| Formula | System | Method | Remark | Net spin on the atom (in its Voronoi cell) [electrons] |
|---|---|---|---|---|
| α-quartz SiO2 | Al on the Si site adjacent to B on the Si site (Al_Si–B_Si), charge -1, spin 1/2, about C1 symmetry, nucleus: Si with 4 O at 1.59 to 1.63 Å, 3.24 Å from the atom with the most spin | DD-PBE0 on HSE06 geometries | HSE06, which gave the structure, may spread the hole too far | -0.001 |